DFT results

* Ca2Ir4Ga3Sn (space group P-4m2), 119Sn Mössbauer spectrum: r2SCAN Sn isomer shift relative to CaSnO3 or SnO2 1.60 mm/s, Sn Mössbauer ΔEQ 0.32 mm/s, EFG Vzz (Sn) -3.84 ×10²¹ V/m², electric field gradient asymmetry η at the tin nucleus 0.00
* ordered Ti2Ga0.5Al0.5 (space group C2/m, no. 12): r2SCAN ⟨V_Bader⟩(Ti) 14.1 Å^3, ⟨V_Bader⟩(Ga) 21.4 Å^3, ⟨V_Bader⟩(Al) 19.7 Å^3
* CeBa2Li2S5 (space group C2/m, no. 12): r2SCAN ⟨V_Bader⟩(Li) 3.5 Å^3, ⟨V_Bader⟩(Ba) 27.0 Å^3, ⟨V_Bader⟩(Ce) 18.6 Å^3, ⟨V_Bader⟩(S) 33.4 Å^3
* Sc2ZrPd3 (space group Cmmm): r2SCAN mean atomic volume 18.2 Å3/atom